Computed values

Compound	Symmetry	Case	Functional	Remark	Result	experiment
lanthanum scandium oxide (LaScO₃)	No. 156	at p = 8 GPa	r²SCAN	-	unit-cell parameter a 3.654 Å; c-axis length 5.672 Å; crystal density 5.869 g cm⁻³; average nearest-neighbor distance 2.175 Å; d_min(La–first shell) 2.307 Å; longest La bond length in the first coordination shell 2.467 Å	LaScO3 (perovskite, Pnma) at ambient pressure: density 5.786 g/cm³ (from unit-cell volume)
gallium sulfide (GaS)	-	two-dimensional (2D) nanosheet, with the lattice vectors of GaSe	r²SCAN	-	electron affinity 4.3 eV	-
Ge5Si3	Cm	+1.5% uniaxial strain along [100]	PBEsol	doubtful: the gap is so narrow that the bands may be inverted	effective mass of electrons 0.14 m_0	-
1T-VTe2	P-3m1	-	LDA	-	average DOS within approximately ±0.2 eV of the Fermi level 0.821 states/eV per atom; average v_F 3.090 10⁵ m/s; spin polarization around the Fermi energy 0.28 %; maximum site-projected spin moment 0.208 Bohr magnetons	-